DFT results

Compound	Symmetry	System	Theory	Thermopower at 300 K for a doping level of 1e+18 cm⁻³ [uV/K]	Thermopower at 300 K for a doping level of 1e+19 cm⁻³ [uV/K]	Thermopower at 300 K for a doping level of 1e+20 cm⁻³ [uV/K]	Thermopower at 300 K for a doping level of 1e+21 cm⁻³ [uV/K]
γ-Ge3N4	Fd-3m	holes	r²SCAN+SOC	768	570	372	183